First-principles data

r2SCAN gives orthorhombic ordered Ge<sub>0.875</sub>Si<sub>0.125</sub> (Cmm2) (+2% (001) biaxial strain) a strain energy of 9.324 meV atom⁻¹ and a mean biaxial stress (tension positive) of 3.370 GPa.
revPBE gives monoclinic ordered Mg<sub>0.5</sub>Cd<sub>0.25</sub>Zn<sub>0.25</sub>Se (Pm) (+1% [100] uniaxial strain) a strain energy of 0.561 meV atom⁻¹ and a uniaxial stress (tension positive) of 0.654 GPa.
PET-OMat-S (machine-learned potential) predicts that Ga3AlSb4 (R3m) (+2% uniaxial strain along [0001], other dimensions held) has a strain energy of 3.417 meV atom⁻¹ and a uniaxial stress (tension positive) of 1.774 GPa.
PET-MAD-S 1.6 (machine-learned potential) gives ilmenite CdSnO<sub>3</sub> (+3% (11-20) biaxial strain) a strain energy of 14.90 meV atom⁻¹ and a mean biaxial stress (tension positive) of 5.919 GPa.
PET-OMat-S (machine-learned potential) predicts that tetragonal Ni<sub>3</sub>Ag<sub>3</sub>Sn<sub>2</sub> (P-4m2) (-3% biaxial strain in (110), no Poisson relaxation) has a strain energy of 23.09 meV atom⁻¹ and a mean biaxial stress (tension positive) of -8.455 GPa.
PBE gives tetragonal Nb<sub>4</sub>TiN<sub>5</sub> (I4/mmm) (+1% biaxial strain in (100), no Poisson relaxation) a strain energy of 4.427 meV atom⁻¹ and a mean biaxial stress (tension positive) of 6.385 GPa.
PET-OMAD-S (machine-learned potential) predicts that zinc-blende GaN (F-43m) (+2.4% uniaxial strain along [001], other dimensions held) has a strain energy of 5.219 meV atom⁻¹ and a uniaxial stress (tension positive) of 6.094 GPa.
PBEsol predicts that hcp Mg (P6<sub>3</sub>/mmc) (under uniaxial strain of +2.25% in the [11-20] direction, other dimensions fixed) (remark: doubtful) has a strain energy of 1.040 meV atom⁻¹.
PBE gives rhombohedral KYS<sub>2</sub> (R-3m) (under uniaxial strain of +3% in the [1-100] direction, other dimensions fixed) a strain energy of 6.165 meV atom⁻¹ and a uniaxial stress (tension positive) of 2.537 GPa.
CHGNet 0.3.0 (machine-learned potential) gives MnRuO3 (R3c) (-2% biaxial strain in the (0001) plane) a strain energy of 2.921 meV atom⁻¹ and a mean biaxial stress (tension positive) of -2.142 GPa.
PET-OMAD-S (machine-learned potential) gives A15 Cr<sub>3</sub>Ge (-3% [110] uniaxial strain) a strain energy of 11.39 meV atom⁻¹ and a uniaxial stress (tension positive) of -10.74 GPa.
Stillinger-Weber (force field) predicts that Hg4Zn4S7Se (P3m1) (-4.5% uniaxial strain along [0001]) has a strain energy of 12.95 meV atom⁻¹ and a uniaxial stress (tension positive) of -3.787 GPa.